Calculated properties

With GGA-PBEsol, we obtain for the (11-20) surface of Zr2VC (P63/mmc) (4.8 Å film) a surface formation energy of 1.97 J/m2. Calculations on an orthorhombic AgCu9(110) slab (Pmmm, #47) (4.2-Å-thick slab) with HSE (remark: doubtful: it includes the strain energy of another functional's geometry) yield a surface formation energy of 1.18 J/m2. With HSE, we obtain for the (11-20) surface of TaWCN (P-6m2) (7.3 Å film) (remark: doubtful: it includes the strain energy of another functional's geometry) a surface formation energy of 3.53 J/m2. With GGA-PBEsol, we obtain for a tetragonal Ga3V5(100) slab (I-4m2, #119) (7.3-Å-thick slab) a surface formation energy of 2.39 J/m2. With HSE, we obtain for an orthorhombic BaO3(010) slab (Aea2, #41) (10.7-Å-thick slab) a surface formation energy of 0.38 J/m2. Calculations on the (001) surface of β-PtO2 (Pnnm) (6.3 Å film) with r²SCAN yield a surface formation energy of 2.56 J/m2. Calculations on a cubic CIn2Y6(111) slab (Fm-3m, #225) (16.8-Å-thick slab) with HISS (remark: doubtful: it includes the strain energy of another functional's geometry) yield a surface formation energy of 1.00 J/m2. Calculations on a tetragonal LuPb2(100) slab (I4/mmm, #139) (5.8-Å-thick slab) with vdW-DF2 (remark: doubtful: it includes the strain energy of another functional's geometry) yield a surface formation energy of 0.64 J/m2. Calculations on a tetragonal Al3Mn2Ni(110) slab (P4/mmm, #123) (3.9-Å-thick slab) with GGA-PBEsol yield a surface formation energy of 2.06 J/m2. Calculations on an orthorhombic CuNi2Ti(001) slab (Pmmn, #59) (8.7-Å-thick slab) with MACE-MPA-0 (machine-learned potential) yield a surface formation energy of 2.01 J/m2. With GGA-PBEsol, we obtain for a tetragonal Cu4Ni(110) slab (I4/m, #87) (11.9-Å-thick slab) a surface formation energy of 2.08 J/m2. Calculations on a tetragonal Pd6SiZn(100) slab (I4/mmm, #139) (8.1-Å-thick slab) with GGA-PBEsol yield a surface formation energy of 1.58 J/m2. Calculations on a tetragonal CoFeRh2(100) slab (I-4m2, #119) (3.6-Å-thick slab) with MACE-MPA-0 (machine-learned potential) yield a surface formation energy of 2.08 J/m2. With HSE, we obtain for a cubic Au2MgSn(110) slab (Fm-3m, #225) (4.8-Å-thick slab) (remark: doubtful: it includes the strain energy of another functional's geometry) a surface formation energy of 0.56 J/m2. With HSE, we obtain for the (10-10) surface of Ir2B3 (P63/mmc) (8.0 Å film) (remark: doubtful: it includes the strain energy of another functional's geometry) a surface formation energy of 1.78 J/m2. With GGA-PBEsol, we obtain for a tetragonal CaPt3Si(100) slab (I4mm, #107) (6.0-Å-thick slab) a surface formation energy of 1.54 J/m2.